| formula | space group | functional | remark | result |
|---|---|---|---|---|
| C6H11NO2 | P-1, No. 2 | r²SCAN+rVV10 | - | EFG tensor eigenvalue V_zz for N 2.71 ×10²¹ V/m²; η_Q(N) 0.23; magnitude of e²qQ/h at the N site 1.34 MHz; highest ν_NQR(N) 1.08 MHz |
| LuCuO2 | R-3m, No. 166 | HSE06 | - | calculated bandgap 3.91 eV |
| Ca2Cu2Al3 | C2/m, No. 12 | r2SCAN | metallic, and in good metals electrons carry most of the heat | Pugh's ratio B/G 1.48; longitudinal sound velocity v_L 5.91 km/s; transverse sound velocity 3.52 km/s; average speed of sound 3.90 km/s; T_Debye 431 K; minimal lattice thermal conductivity (k_min) 0.99 W/m-K |
| LiH4IO6·H2O | P-1, No. 2 | r²SCAN+rVV10 | - | mean atoms-in-molecules (AIM) charge on Li 0.91 e; mean atoms-in-molecules (AIM) charge on H 0.64 e; mean atoms-in-molecules (AIM) charge on I 3.67 e; mean atoms-in-molecules (AIM) charge on O -1.21 e |